Computed values

| formula | space group | case | method | remark | result |
|---|---|---|---|---|---|
| Ni3Pt5Co2 | C2/m | - | r²SCAN | - | density of states within about 0.2 eV of the Fermi level 0.857 states/eV per atom; spin polarisation near the Fermi level -63.27 %; shear modulus (Hill average) 106.7 GPa; Young's modulus (Hill average) 276.6 GPa; largest spin moment on one atom 2.213 μB; Poisson's ratio (Hill average) 0.296 |
| CuAg3 | - | (110) thin film, about 8 Å thick ({100} on the underlying cubic axes), with Au for the outermost Ag | N12 | doubtful | density of states within about 0.2 eV of the Fermi level 0.338 states/eV per atom |